Calculated properties

When Ge4SnSiN8 in R3m is calculated with PBEsol+D3(BJ) (remark: doubtful: it includes the strain energy of another functional's geometry), the energy relative to the composition-weighted average of Ge2SiN4 and Ge2SnN4 in their R3m forms is 56.92 meV per atom.